Task: estimate the LDA result for PtAu₄In (P6̄m2).
Answer: density of electronic states g(E) within roughly 0.2 eV on either side of the Fermi level 0.388 states/eV per atom

Q: What does MS-B86bl give for Pd5Co2Sn (I4/mmm)?
A: The density of electronic states g(E) within roughly 0.2 eV on either side of the Fermi level is 0.980 states/eV per atom, the DOS spin polarization near E_F is -64.51 % and the largest on-site spin moment is 2.188 Bohr magnetons.

Task: estimate the MS-PBEl result for Ta₃Mo₂Rh (P4/mmm).
Answer: density of electronic states g(E) within roughly 0.2 eV on either side of the Fermi level 0.634 states/eV per atom

Q: What does LDA give for Ta₃Nb₄ (I4/mmm)?
A: The density of electronic states g(E) within roughly 0.2 eV on either side of the Fermi level is 1.481 states/eV per atom.

Q: What does HSE06+D3(BJ) give for ZrSnSe2Te2 (P-3m1)?
A: The density of electronic states g(E) within roughly 0.2 eV on either side of the Fermi level is 0.162 states/eV per atom.

Q: What does PBEsol give for YWO₄ (Cmmm) ((010) in-plane biaxial strain of +1.5%)?
A: The density of electronic states g(E) within roughly 0.2 eV on either side of the Fermi level is 0.404 states/eV per atom, the strain energy is 8.389 meV/atom and the average in-plane stress (σ_xx + σ_yy)/2 (tensile > 0) is 7.325 GPa.

Q: What does PBEsol give for Au2CuAs (P4/mmm)?
A: The density of electronic states g(E) within roughly 0.2 eV on either side of the Fermi level is 0.295 states/eV per atom.

Q: What does PBEsol give for Li₈Cu (I4/mmm) ((100) in-plane biaxial strain of +1%)?
A: The density of electronic states g(E) within roughly 0.2 eV on either side of the Fermi level is 0.470 states/eV per atom, the strain energy is 0.204 meV/atom and the average in-plane stress (σ_xx + σ_yy)/2 (tensile > 0) is 0.360 GPa.

Task: estimate the rev-vdW-DF2 result for Ti₃Si (Pm3̄n).
Answer: density of electronic states g(E) within roughly 0.2 eV on either side of the Fermi level 1.512 states/eV per atom

Q: What does PBEsol give for MnFe₃Co₃Ni (Pmm2) (constrained to the MnFe₃Pt₃Ni lattice)?
A: The density of electronic states g(E) within roughly 0.2 eV on either side of the Fermi level is 1.197 states/eV per atom, the DOS spin polarization near E_F is -70.78 % and the largest on-site spin moment is 3.450 Bohr magnetons.

Task: estimate the r2SCAN result for ZrNb₂Mn (P4/mmm) (+4.5% [110] uniaxial strain).
Answer: density of electronic states g(E) within roughly 0.2 eV on either side of the Fermi level 0.878 states/eV per atom, average band velocity magnitude at E_F 3.870 10⁵ m/s, strain energy 5.765 meV/atom and applied uniaxial stress (σ > 0 for tension) 3.135 GPa

Q: What does PBEsol give for Ta₄RuCo₄Ni (P4/mmm)?
A: The density of electronic states g(E) within roughly 0.2 eV on either side of the Fermi level is 1.081 states/eV per atom, the DOS spin polarization near E_F is 1.77 % and the largest on-site spin moment is 1.183 Bohr magnetons.

Q: What does PBEsol give for VMn₃Se₆ (R3̄)?
A: The density of electronic states g(E) within roughly 0.2 eV on either side of the Fermi level is 0.684 states/eV per atom, the DOS spin polarization near E_F is -5.16 % and the largest on-site spin moment is 2.747 Bohr magnetons.

Task: estimate the LDA result for ordered ZrIrAl₁.₅Ga₀.₅ (Cm) ((010) in-plane biaxial strain of +3%).
Answer: density of electronic states g(E) within roughly 0.2 eV on either side of the Fermi level 0.443 states/eV per atom

Q: What does optB88-vdW give for LaIrAs (I4₁md) (uniaxial [100] strain of -4.5%, laterally clamped) (remark: doubtful: the average over energy may be far from the value at the Fermi level itself, and can even change the other way)?
A: The density of electronic states g(E) within roughly 0.2 eV on either side of the Fermi level is 0.554 states/eV per atom.

Q: What does HSE06 give for SnSiTe₃ (P3̄1m) ((0001)-plane biaxial strain: +1.5%, cell clamped out of plane)?
A: The density of electronic states g(E) within roughly 0.2 eV on either side of the Fermi level is 0.346 states/eV per atom.

Task: estimate the LAK result for Cu₄AuIn (C2/m).
Answer: density of electronic states g(E) within roughly 0.2 eV on either side of the Fermi level 0.284 states/eV per atom

Task: estimate the PBEsol result for SnBiO4 (I-4m2).
Answer: density of electronic states g(E) within roughly 0.2 eV on either side of the Fermi level 0.282 states/eV per atom

Task: estimate the SCAN result for LaLuSb₂ (P4/mmm).
Answer: density of electronic states g(E) within roughly 0.2 eV on either side of the Fermi level 0.098 states/eV per atom

Q: What does HSE06 give for Ru₂Al₃ (I4/mmm) (at a pressure of 7.5 GPa)?
A: The density of electronic states g(E) within roughly 0.2 eV on either side of the Fermi level is 0.180 states/eV per atom.

Task: estimate the mBEEF result for Ru₃NiAl₄ (Cmmm) (+0.8% [001] uniaxial strain).
Answer: density of electronic states g(E) within roughly 0.2 eV on either side of the Fermi level 0.449 states/eV per atom

Q: What does OFR2 give for Bi2Te3-type In₂Te₃ (uniaxial [112̄0] strain of +2.25%, laterally clamped)?
A: The density of electronic states g(E) within roughly 0.2 eV on either side of the Fermi level is 0.264 states/eV per atom.

Q: What does AM05 give for Sc₂Cu₆Ge (C2/m) (-1.5% [100] uniaxial strain)?
A: The density of electronic states g(E) within roughly 0.2 eV on either side of the Fermi level is 0.513 states/eV per atom.

Q: What does HSE12s give for Pd₂PtAuZn (Cmcm)?
A: The density of electronic states g(E) within roughly 0.2 eV on either side of the Fermi level is 0.354 states/eV per atom.